First-principles data

[TASK] Be3SeTe2 (Cc, No. 9): calculated VBM–CBM gap = 3.2 eV
[hybrid DFT (HSE06)] BiMnRbCl6 (P312, No. 149), lattice fixed to that of CsMnBiCl6: calculated VBM–CBM gap = 4.6 eV
[HSE12] rocksalt tin monotelluride (Fm-3m, No. 225): calculated VBM–CBM gap = 0.3 eV [measured: band gap = 0.18 eV (NaCl type, 300 K)]
[hybrid DFT (HSE06)] V3Ca2O8 (C2/m, No. 12), +1.5% equibiaxial strain in (001), other strain components zero: calculated VBM–CBM gap = 2.6 eV
[HSE06@PBE] CdMg7O8 (P3m1): calculated VBM–CBM gap = 2.6 eV
[r²SCAN+D3(BJ)] Bi2Sb2Se3Te3 (R3m), R3m order with 0% unlike pairs: calculated VBM–CBM gap = 0.2 eV
[GAM] V4C2AsSe (P-6m2): calculated VBM–CBM gap = 0.0 eV
[HSEsol] Au2Ag2Pt (Cm, No. 8), lattice fixed to that of PtCd2Ag2: calculated VBM–CBM gap = 0.0 eV
[DD-RSH-CAM] WO3 (P-421m): calculated VBM–CBM gap = 3.1 eV [measured: WO3 (phase not stated): band gap = 2.7 eV (indirect, approximate)]
[HSE12] La5ZnPb3 (P63/mcm), +1.6% biaxial strain in the (0001) plane: calculated VBM–CBM gap = 0.0 eV
[hybrid DFT (HSE06)] AgCa2SbS4 (Imma, No. 74), Imma atomic arrangement with 46% mixed pairs: calculated VBM–CBM gap = 2.0 eV
[DFT (r2SCAN)] BiGa2Sb (P-4m2, No. 115), P-4m2 atomic arrangement with 67% mixed pairs: calculated VBM–CBM gap = 0.0 eV
[DFT (LDA)] Al2SeSCl2 (Pm): calculated VBM–CBM gap = 3.4 eV
[HSE06+D3] Bi2S2ICl (P3m1, No. 156): calculated VBM–CBM gap = 1.6 eV
[DD-RSH-CAM] ilmenite CdSnO3 (R-3), -2% uniaxial strain along [11-20]: calculated VBM–CBM gap = 4.0 eV [measured: unstrained CdSnO3 (ilmenite, R-3): band gap = 3.07 eV]
[hybrid DFT (HSE06)] MoNb2O8 (Cmm2, No. 35): calculated VBM–CBM gap = 2.5 eV
[HISS] C3H6N8 (P-1, No. 2), +2% equibiaxial strain in (001), other strain components zero: calculated VBM–CBM gap = 5.9 eV
[HSEsol] Sn4NiPd2 (R-3m, No. 166): calculated VBM–CBM gap = 0.0 eV
[DFT-PBEsol] gamma-brass In4Cu9, pressure: 5 GPa: calculated VBM–CBM gap = 0.0 eV
[mBJ] MnNaPO5 (P-1, No. 2), under +4.5% shear between [001] and [010]: calculated VBM–CBM gap = 2.2 eV
[B1WC] C20H18 (C2), +3.6% biaxial strain in the (001) plane: calculated VBM–CBM gap = 4.1 eV
[hybrid DFT (HSE06)] PtCo3Fe (P21/m, No. 11), (001) plane strained biaxially by +0.75%: calculated VBM–CBM gap = 0.0 eV
[WC] scandium monotelluride (ScTe) (P63/mmc, No. 194), (10-10) plane strained biaxially by +1.5%: calculated VBM–CBM gap = 0.0 eV
[MN12-SX] PbSrGeSe4 (Ama2, No. 40), under +3.6% shear between [100] and [010]: calculated VBM–CBM gap = 2.0 eV